Reacted H2O2 (split into 2 × OH (on Ti)) on TiN(111) slab capped by a complete O plane in place of the next N plane, with one O–H bond per three capping O atoms (adsorbed at an areal density of 1.08/nm²) was studied in r2SCAN on r2SCAN+rVV10 geometries (remark: an idealized termination; other products may be lower), where its work function Φ of the adsorbate/substrate system equals 3.43 eV.
Within a collision-limit estimate on ωB97M-V//PBE0-D3(BJ), the gas-phase reaction Hf(NEt2)(OMe)3 → Hf(OMe)3 + NEt2 (remark: not checked against measurements) is found to have a maximum possible log10 k∞ at 200 °C, k∞ in s⁻¹ of -20.0, a maximum possible log10 k∞ at 300 °C, k∞ in s⁻¹ of -12.7 and a maximum possible log10 k∞ at 400 °C, k∞ in s⁻¹ of -7.7.
Within r2SCAN, Ta at the Σ5 (001) twist grain boundary in bcc Mo (one solute atom per 0.99 nm²) (remark: this method missed its lab check) is found to have a solute segregation energy to the lowest-energy site from a substitutional site in bulk Mo (negative if bound) of -0.06 eV.
Cl atom elimination from AlCl₂(PH₃) upon gas-phase electron capture to leave the AlCl(PH₃)⁻ anion was studied in PBE0-D3(BJ)//ωB97X-D3(BJ) (remark: not checked against measurements), where its thermochemical onset at 0 K equals 3.16 eV.
Within HSE06, monoclinic (P21/c) HfO2 with In on 12.5% of the cation sites and Ta on 12.5% of the cation sites (stress-free, one quasi-random Hf24In4Ta4O64 cell) (remark: not checked against measurements) is found to have a shortest axis of the pseudocubic unit cell of 5.120 Å, an intermediate pseudocubic lattice parameter of 5.160 Å and a longest pseudocubic lattice parameter of 5.307 Å.
a free-standing (111) slab of polar orthorhombic (Pca21) HfO₂ with 6 cation layers (polar axis along c, 1×2 cell, OH⁻ added to the positive face and H⁺ to the negative face, 2 of each per 90 Å² cell) was studied in r2SCAN+rVV10 (remark: not checked against measurements; sensitive to the arrangement of H; the k-mesh can miss a band edge), where its ionisation energy of the positively polarised face equals 6.51 eV, its E_vac − E_VBM at the negative polar surface equals 6.14 eV, its electron affinity (EA) on the face with positive polarisation charge equals 1.95 eV, its electron affinity (EA) on the face with negative polarisation charge equals 1.58 eV and its computed band gap (counting any surface states) equals 4.6 eV.
Substitutional Sn on the Si site in tetragonal hafnium silicate (I4₁/amd) was studied in r2SCAN with HSE06 band edges, where its highest thermodynamically stable charge state equals 0.00 e and its lower end of the stable charge-state range equals -2 e.
the gas-phase reaction [Mg(NH2)2]2 → 2 Mg(NH2)2 was studied in a collision-limit estimate on CCSD(T)//PBE0-D3(BJ) (remark: not checked against measurements), where its maximum possible log10 k∞ at 200 °C, k∞ in s⁻¹ equals -9.7, its maximum possible log10 k∞ at 300 °C, k∞ in s⁻¹ equals -4.7 and its maximum possible log10 k∞ at 400 °C, k∞ in s⁻¹ equals -1.2.
The etch step (*Si)3Si(NH2) + HCl(g) → (*Si)2SiCl(NH2) + *SiH (HCl breaking the Si-Si back bond) on Si(111), with one H on each top Si atom (1.15 nm² cell) was studied in HSE06-D3(BJ)//r2SCAN+rVV10 (remark: r2SCAN+rVV10 missed its lab check on barriers; a lower path may exist), where its Ea (from the adsorbed state) equals 1.78 eV, its E(TS) − E(separated reactants) equals 1.39 eV and its reverse barrier height equals 1.30 eV.
the gas-phase reaction ZnCl(OtBu) → Zn(OtBu) + Cl was studied in PBE0-D3(BJ), where its Zn-Cl bond length to the leaving ligand in the reactant equals 2.068 Å, its Wiberg-Mayer bond order to the leaving group (total) equals 0.52, its compliance-based force constant of the bond that breaks equals 266 N/m, its Bader charge of the leaving ligand in the reactant equals -0.57 e and its vertical bond dissociation energy, electronic energy only equals 443 kJ mol⁻¹.
Within LAK on r2SCAN geometries, an O atom (neighbours Ga at 1.85 Å (which has 4 O), Ga at 1.86 Å (4 O), In at 2.13 Å (5 O); 3.92 Å from the defect) at an O vacancy (charge 0; the missing O was bonded to 1 In and 3 Ga; nearest metals In at 1.8 Å, Ga at 2.0 Å, Ga at 2.3 Å, Ga at 2.3 Å and Zn at 3.5 Å) in amorphous In-Ga-Zn-O (In:Ga:Zn = 2:3:1) (remark: such values missed their lab check; a learned potential made the glass) is found to have an electric quadrupole coupling constant C_Q of the O-17 nucleus of 5.21 MHz and a ηQ of 0.42.
CH₃CH(CH₃)NCHCNC(CH₂)CH₂_ads on nickel (111) was studied in RPBE//rev-vdW-DF2 (remark: the same calculation in rev-vdW-DF2 missed its lab check), where its E_f [CH₄(g)/NH₃(g)/H₂(g) reference] equals 11.24 eV.
antipolar orthorhombic (Pbca) HfO2 with Ce on 12.5% of the cation sites, with the dopants filling adjacent cation planes in turn, normal to the polar phase's c axis (σ = 0, Hf₂₈Ce₄O₆₄ supercell) was studied in r2SCAN, where its shortest axis of the pseudocubic unit cell equals 5.069 Å, its intermediate pseudocubic lattice parameter equals 5.119 Å and its longest pseudocubic lattice parameter equals 5.266 Å.
gaseous SiHMeCl (name: chlorohydrido(methyl)silicon) was studied in ωB97M-V without VV10//ωB97X-D3(BJ) (remark: not checked against measurements), where its isotropic static electronic polarizability equals 8.66 Å3.
Within harmonic transition-state theory on optB88-vdW//rev-vdW-DF2, the reaction Al(CH3)2Br* → Al(CH3)2* + Br* on W(110) (remark: the same calculation in rev-vdW-DF2 missed its lab check on barriers; no saddle was found on the path; a reactant or product has no intact minimum) is found to have a log10 of the reverse rate constant in s⁻¹ at 300 °C, per site at unit coverages of 11.4.
Within r2SCAN+rVV10, pseudomorphic Co on Pd(110) is found to have an in-plane misfit strain with respect to fcc (110) of the same atomic volume (positive in tension) of 11.8 %.